DFT results

amorphous Hf0.5Y0.5O1.5N0.17 on 4H-SiC was studied in r2SCAN (remark: a learned potential made the glass), where its gate insulator density ρ_ins equals 7.048 g cm⁻³ and its electronic contribution to the insulator's dielectric constant equals 4.183.

Within r²SCAN+rVV10, Cmcm NiB(010) on Ibam Ba2ZnAs2(010) is found to have a shortest film–substrate distance of 2.57 angstrom and a dipole-induced potential shift at the interface of 2.71 eV.

Within r²SCAN+rVV10 with HSE06 band edges, hexagonal InGaO3(0001) on a rhombohedral thorium(IV) nitride (0001) substrate is found to have a VBM of InGaO3 relative to Th3N4 of -3.30 eV and a CBM of InGaO3 relative to Th3N4 of -2.23 eV.

the erbium/aluminum nitride (0001) contact was studied in r²SCAN with HSE06 band edges (remark: this method failed its lab check; 4f levels left out), where its n-type barrier height equals 1.50 eV and its p-type barrier height equals 4.11 eV.

the a-ZrO2/NbOs interface was studied in r2SCAN (remark: a learned potential made the glass; this method failed a lab check: effective work function on HfO₂), where its metal gate effective work function equals 4.178 eV.

a KxNa1−xNbO3 (x = 0.5)/KxAg1−xNbO3 (x = 0.5) heterostructure grown on K0.5Ag0.5NbO3(001) was studied in a dielectric-dependent hybrid with spin–orbit coupling, where its VBM of K0.5Na0.5NbO3 relative to K0.5Ag0.5NbO3 equals -0.230 eV, its calculated E_g(K0.5Na0.5NbO3) equals 3.007 eV and its calculated E_g(K0.5Ag0.5NbO3) equals 2.731 eV.

Within r²SCAN+rVV10 with HSE06 band edges, tungsten(110) on top of rhombohedral trifluoride-type aluminum fluoride (10−10) is found to have an n-type barrier height of 3.61 eV.

molybdenum diselenide monolayer/vanadium(100) was studied in r²SCAN+rVV10 with HSE06 band edges (remark: the sheet didn't stay whole; this method failed a lab check: a barrier's change between two contacts, against spectra), where its n-type barrier height equals 0.924 eV and its p-type barrier height equals 0.881 eV.